compound & case & functional & remark & (+2/0) charge transition level above the VBM of GaN [eV] \\
\hline
F replacing N near the interface between an Al$_{2}$O$_{3}$ overlayer and GaN(0001) & 0.4 Å into the GaN from its (0001) gallium-face interface with Al$_{2}$O$_{3}$ (interface 1) & r2SCAN & one site in one model; includes a wider rearrangement of the stack; the same calculation in HSE06 missed its lab check & 1.61 \\